crystal, symmetry, functional, remark, result
Sc₂P, "Pnma, #62", r²SCAN, -, 3d orbital population per Sc atom (occupied states) 2.0; DOS-weighted average of E − E_F over occupied Sc 3d states -1.67 eV; 3p orbital population per P atom (occupied states) 4.0; DOS-weighted average of E − E_F over occupied P 3p states -3.73 eV
UAsS, "P4/nmm, #129", r²SCAN, "metallic, and in good metals electrons carry most of the heat", "Pugh's ratio B/G 1.47; v_l 4.29 km/s; transverse sound velocity 2.57 km/s; mean acoustic wave velocity 2.84 km/s; Debye characteristic temperature 304 K; κ_L,min 0.68 W m⁻¹ K⁻¹"